Calculated properties

Compound & Case & Method & Remark & Result \\
\hline
Se-doped GaAs (F-43m, 6.25% of As sites substituted, 1.4×10²¹ cm⁻³) & periodic array of neutral dopants, at the undoped r2SCAN lattice, no spin-orbit coupling & r²SCAN & not checked against measurements & number of free electrons per dopant 1 \\
InP:Te (F-43m, N_Te = 6.1×10²⁰ cm⁻³, 3.12% of P sites) & periodic array of neutral dopants, at the undoped r2SCAN+rVV10 lattice, no spin-orbit coupling & r²SCAN & not checked against measurements & number of free electrons per dopant 1 \\
ZnO (P63mc) with Si on 2.78% of the Zn sites (1.2×10²¹ cm⁻³) & periodic array of neutral dopants, at the undoped r2SCAN lattice, no spin-orbit coupling & r²SCAN & not checked against measurements & number of free electrons per dopant 2 \\
crystalline germanium (Fd-3m) with 2.0×10²⁰ cm⁻³ of arsenic impurities occupying 0.463% of the lattice sites & periodic array of neutral dopants, at the undoped r2SCAN lattice, no spin-orbit coupling, conduction band edge taken at L & LAK on r2SCAN geometries & not checked against measurements & number of free electrons per dopant 1 \\
hexagonal ZnO (P63mc) with Al substituting for 6.25% of the Zn atoms (2.6×10²¹ cm⁻³) & periodic array of neutral dopants, at the undoped r2SCAN lattice, no spin-orbit coupling & TASK on r2SCAN geometries & not checked against measurements & number of free electrons per dopant 1 \\
3C-SiC (F-43m) with Bi on 3.7% of the Si sites (1.8×10²¹ cm⁻³) & periodic array of neutral dopants, at the undoped r2SCAN lattice, no spin-orbit coupling & r²SCAN & not checked against measurements & number of free electrons per dopant 1 \\
4H-SiC (space group P6₃mc) with 1.56% of the Si atoms replaced by As (7.6×10²⁰ cm⁻³) & periodic array of neutral dopants, site beside 4 C (quasi-cubic), at the undoped r2SCAN lattice, site symmetry 3m, no spin-orbit coupling & HSE06 on r2SCAN geometries & not checked against measurements; another form is close in energy, and other methods may prefer it & number of free electrons per dopant 1 \\
P-4m2 Si$_3$Ge doped with 1.5×10²¹ cm⁻³ Bi (4.17% of the Si sites) & ordered alloy, periodic array of neutral dopants, site beside 2 Si and 2 Ge, at the undoped r2SCAN lattice, site symmetry mm2, no spin-orbit coupling & TASK on r2SCAN geometries & not checked against measurements; another form is close in energy, and other methods may prefer it & number of free electrons per dopant 1 \\
cerium-doped R3m InGaZnO$_4$ with a dopant concentration of 1.4×10²¹ cm⁻³ (11.1% of the gallium sites) & crystal with Ga and Zn in separate layers, periodic array of neutral dopants, at the undoped r2SCAN lattice, no spin-orbit coupling & LAK on r2SCAN geometries & not checked against measurements; one dopant per cell can't show mixed charge states; dopant states pin the Fermi level, so the carrier count is an estimate & number of free electrons per dopant 0.20 \\
SiGe (F-43m) with P on 3.7% of the Si sites (8.7×10²⁰ cm⁻³) & ordered alloy, periodic array of neutral dopants, at the undoped r2SCAN lattice, no spin-orbit coupling & TASK on r2SCAN geometries & not checked against measurements & number of free electrons per dopant 1 \\
hexagonal GaN (P63mc) with O substituting for 2.78% of the N atoms (1.2×10²¹ cm⁻³) & periodic array of neutral dopants, at the undoped r2SCAN lattice, no spin-orbit coupling & r²SCAN & not checked against measurements & number of free electrons per dopant 1 \\
3C-SiC (F-43m) with Sb on 1.56% of the Si sites (7.6×10²⁰ cm⁻³) & periodic array of neutral dopants, at the undoped r2SCAN lattice, no spin-orbit coupling & r²SCAN & not checked against measurements & number of free electrons per dopant 1 \\
ZnO (P63mc) with In on 2.08% of the Zn sites (8.8×10²⁰ cm⁻³) & periodic array of neutral dopants, at the undoped r2SCAN lattice, no spin-orbit coupling & r²SCAN & not checked against measurements & number of free electrons per dopant 1 \\
ZnO:Si (P6_3mc, N_Si = 5.9×10²⁰ cm⁻³, substitutional on 1.39% of the Zn sublattice) & periodic array of neutral dopants, at the undoped r2SCAN lattice, no spin-orbit coupling & LAK on r2SCAN geometries & not checked against measurements & number of free electrons per dopant 2 \\
niobium-doped R3m InGaZnO$_4$ with a dopant concentration of 1.4×10²¹ cm⁻³ (11.1% of the zinc sites) & crystal with Ga and Zn in separate layers, periodic array of neutral dopants, at the undoped r2SCAN lattice, no spin-orbit coupling & LAK on r2SCAN geometries & not checked against measurements; one dopant per cell can't show mixed charge states & number of free electrons per dopant 1 \\
SiGe (F-43m) with Bi on 3.7% of the Si sites (8.7×10²⁰ cm⁻³) & ordered alloy, periodic array of neutral dopants, at the undoped r2SCAN lattice, no spin-orbit coupling & TASK on r2SCAN geometries & not checked against measurements & number of free electrons per dopant 1 \\
3C polytype of SiC (F-43m) with arsenic substituting for 3.12% of the silicon at a dopant density of 1.5×10²¹ cm⁻³ & periodic array of neutral dopants, at the undoped r2SCAN lattice, no spin-orbit coupling & TASK on r2SCAN geometries & not checked against measurements & number of free electrons per dopant 1 \\
cubic In$_2$O$_3$ (Ia-3) doped with 1.9×10²¹ cm⁻³ Hf (6.25% of the In sites) & periodic array of neutral dopants, site beside 6 O, at the undoped r2SCAN lattice, site symmetry 2, no spin-orbit coupling & HSE06 on r2SCAN geometries & not checked against measurements; another form is close in energy, and other methods may prefer it & number of free electrons per dopant 1 \\
hexagonal ZnO (P63mc) with Sc substituting for 6.25% of the Zn atoms (2.6×10²¹ cm⁻³) & periodic array of neutral dopants, at the undoped r2SCAN lattice, no spin-orbit coupling & LAK on r2SCAN geometries & not checked against measurements & number of free electrons per dopant 1 \\
2H-stacked MoSe$_2$ (P63/mmc) in which bromine substitutes for 1.56% of the selenium atoms (impurity density 5.0×10²⁰ cm⁻³) & bulk layered crystal, periodic array of neutral dopants, at the undoped r2SCAN+rVV10 lattice, no spin-orbit coupling & r2SCAN on r2SCAN+rVV10 geometries & not checked against measurements; one dopant per cell can't show mixed charge states & number of free electrons per dopant 1 \\
In2O3 (Ia-3) with Si on 6.25% of the In sites (1.9×10²¹ cm⁻³) & periodic array of neutral dopants, site beside 6 O, at the undoped r2SCAN lattice, site symmetry -3, no spin-orbit coupling & TASK on r2SCAN geometries & not checked against measurements; another form is close in energy, and other methods may prefer it & number of free electrons per dopant 1 \\
crystalline germanium (Fd-3m) with 8.1×10²⁰ cm⁻³ of tellurium impurities occupying 1.85% of the lattice sites & periodic array of neutral dopants, at the undoped r2SCAN lattice, no spin-orbit coupling, conduction band edge taken at L & HSE06 on r2SCAN geometries & not checked against measurements & number of free electrons per dopant 2 \\
As-doped 4H-SiC (P6₃mc, 3.0×10²¹ cm⁻³, 6.25% of Si sites substituted) & periodic array of neutral dopants, site beside 4 C (quasi-cubic), at the undoped r2SCAN lattice, site symmetry 3m, no spin-orbit coupling & TASK on r2SCAN geometries & not checked against measurements; another form is close in energy, and other methods may prefer it & number of free electrons per dopant 1 \\
ZnO:In (P6_3mc, N_In = 5.9×10²⁰ cm⁻³, substitutional on 1.39% of the Zn sublattice) & periodic array of neutral dopants, at the undoped r2SCAN lattice, no spin-orbit coupling & TASK on r2SCAN geometries & not checked against measurements & number of free electrons per dopant 1 \\
Te-doped InP (F-43m, 6.25% of P sites substituted, 1.2×10²¹ cm⁻³) & periodic array of neutral dopants, at the undoped r2SCAN+rVV10 lattice, no spin-orbit coupling & TASK on r2SCAN geometries & not checked against measurements & number of free electrons per dopant 1 \\
monoclinic β-Ga$_2$O$_3$ (C2/m) with 2.78% of the O atoms replaced by F (1.6×10²¹ cm⁻³) & periodic array of neutral dopants, site beside 3 Ga (1 of them tetrahedral), at the undoped r2SCAN lattice, site symmetry m, no spin-orbit coupling & HSE06 on r2SCAN geometries & not checked against measurements; another form is close in energy, and other methods may prefer it & number of free electrons per dopant 1 \\
ZnO (P63mc) with Br on 2.78% of the O sites (1.2×10²¹ cm⁻³) & periodic array of neutral dopants, at the undoped r2SCAN lattice, no spin-orbit coupling & LAK on r2SCAN geometries & not checked against measurements & number of free electrons per dopant 1 \\
N-doped 4H-SiC (P6₃mc, 1.3×10²¹ cm⁻³, 2.78% of C sites substituted) & periodic array of neutral dopants, site beside 4 Si (hexagonal), at the undoped r2SCAN lattice, site symmetry 3m, no spin-orbit coupling & HSE06 on r2SCAN geometries & not checked against measurements; another form is close in energy, and other methods may prefer it & number of free electrons per dopant 1 \\
P-4m2 Si$_3$Ge doped with 1.5×10²¹ cm⁻³ Te (12.5% of the Ge sites) & ordered alloy, periodic array of neutral dopants, at the undoped r2SCAN lattice, no spin-orbit coupling & HSE06 on r2SCAN geometries & not checked against measurements & number of free electrons per dopant 2; calculated band gap of the undoped host 0.905 eV \\
SiGe:P (F-43m, N_P = 2.2×10²⁰ cm⁻³, 0.926% of Ge sites) & ordered alloy, periodic array of neutral dopants, at the undoped r2SCAN lattice, no spin-orbit coupling & TASK on r2SCAN geometries & not checked against measurements & number of free electrons per dopant 1 \\
niobium-doped R3m InGaZnO$_4$ with a dopant concentration of 1.4×10²¹ cm⁻³ (11.1% of the gallium sites) & crystal with Ga and Zn in separate layers, periodic array of neutral dopants, at the undoped r2SCAN lattice, site symmetry m, no spin-orbit coupling & TASK on r2SCAN geometries & not checked against measurements; another form is close in energy, and other methods may prefer it; one dopant per cell can't show mixed charge states & number of free electrons per dopant 1 \\
GaN (P63mc) with Si on 2.78% of the Ga sites (1.2×10²¹ cm⁻³) & periodic array of neutral dopants, at the undoped r2SCAN lattice, no spin-orbit coupling & HSE06 on r2SCAN geometries & not checked against measurements & number of free electrons per dopant 1; calculated band gap of the undoped host 3.199 eV \\